DFT results

Compound  Symmetry  Method  Divalent-to-trivalent valence transition energy [eV per ion]  Volume contraction on going from the divalent to the trivalent state [%]
EuHfP2  R-3m  r2SCAN+U  0.34  6.5
Eu2PdTl  P4/mmm  r2SCAN+U  0.85  9.6
rock-salt europium selenide  Fm-3m  r2SCAN+U  1.67  15.0
Eu2PBr2  P-3m1  r2SCAN+U  0.39  10.7
LaSmSb  I4/mmm  r2SCAN+U  -0.25  4.1
EuCu2Ge2  I4/mmm  r2SCAN+U  0.41  5.3
Yb2NiGe  Amm2  r2SCAN+U  0.04  11.7
Eu2Pd5AuH  Amm2  r2SCAN+U  -0.09  3.7